First-principles data

HSE06 run on monoclinic hafnium(IV) oxide (space group No. 14), Pd-for-Hf substitution (PdHf), net spin 1 μB at charge +1 and 0 μB at charge 0 (remark: such values missed their lab check) finished: effective phonon energy (charge +1, along the +1/0 configuration coordinate) = 24 meV, relaxation energy (charge 0, from the geometry of charge +1) = 1.03 eV, Huang Rhys factor (charge 0, from the geometry of charge +1) = 31, effective phonon energy (charge 0, along the +1/0 configuration coordinate) = 27 meV, emission width at 0 K (electron capture at charge +1) = 0.48 eV